Task: estimate the r²SCAN+rVV10 result for the reaction HfCp(NMe2)3 → C11H22HfN3* + H* (by C-H scission; HfCp(NMe2)3 = (cyclopentadienyl)tris(dimethylamido)hafnium) at a full inhibitor layer of butanal (bound by butanal → C4H7O* + ½ H2; 3.8 per nm²) on bare Ru(0001) (1.57 nm² cell) (remark: an unconfirmed saddle).
Answer: Bader charge of the reacting Ru atom at the transition state 0.03 e, Bader charge of the reacting C atom at the transition state 0.57 e and Bader charge of the reacting H atom at the transition state -0.19 e

Q: What does rev-vdW-DF2 give for the band of the twist of CH2 bonded to two C (one mode per cell) at the reacting site after the step O-H* + Si(nPr)(OMe)3 → O-Si(nPr)(OMe)2* + MeOH on amorphous SiO2 slab bearing 4.1 OH per square nanometer of surface (lateral cell size 1.5 nm²) (remark: not checked against measurements; one small patch, and a learned potential made the glass; the product may have lower forms)?
A: The infrared intensity (per cell, field normal to the surface) is 0.6 km/mol.

Q: What does r²SCAN+rVV10 give for one CH4 molecule in organosilicate glass (SiCOH) with one methyl group to each Si (modelled as Si22C22O33H66) (at one cell's bottleneck, centred 1.76 Å from the nearest atom of the undisturbed glass, closest contact H to H 2.08 Å, at the transition state) (remark: the glass is a bond-switching model; the gas only turns or shifts at the saddle; a lower path may be missing; the top is approximate, as no saddle converged)?
A: The Bader charge of the molecule is 0.00 e, the longest bond length in the molecule is 1.090 Å, the largest displacement of an atom of the glass is 2.31 Å and the strain energy of the glass is 0.55 eV.

Task: estimate the LAK on r²SCAN geometries result for an O atom (bonded to 3 In and 1 Ga; 3.01 Å from the defect) at an O vacancy holding one H (charge +1; as H on metal; the missing O was bonded to 2 In and 1 Ga; nearest metals In at 2.0 Å, In at 2.1 Å, Ga at 2.8 Å, In at 3.1 Å and Ga at 3.2 Å) in amorphous In-Ga oxide (In:Ga = 2:1) (remark: such values missed their lab check; a learned potential made the glass; includes a lasting rearrangement of the glass; the sign means little, as η is near 1).
Answer: quadrupole coupling C_Q of ¹⁷O 1.76 MHz